{"formula": "Zr3Al", "sg": "Pm-3m", "xc": "rev-vdW-DF2", "shortest Al-Zr interatomic distance [Å]": 3.081, "minimum Zr-Zr distance [Å]": 3.081}